DFT results

When Ni2GaSb in P-6m2 (on the lattice of Ni2SnSb) is calculated with r²SCAN, the electrical resistivity at 300 K is 11.2 micro-ohm cm.
When CsAuS in Cmcm is calculated with r²SCAN, the lowest Γ-point phonon frequency excluding acoustic modes (imaginary reported as negative) is 26.91 cm⁻¹.
When potassium hexachlorotitanate (K2TiCl6) in P-3m1 is calculated with PET-OMat-S (machine-learned potential), the formation energy from the elements is -1.96 eV/atom. In experiments on K2TiCl6 (Fm-3m), the formation enthalpy is -1747 kJ/mol, or -2.012 eV/atom.
When Mn2CoIn in F-43m (-1.5% equibiaxial strain in (111)) is calculated with optPBE-vdW (remark: not the ground state), the atomic volume is 14.5 Å3/atom.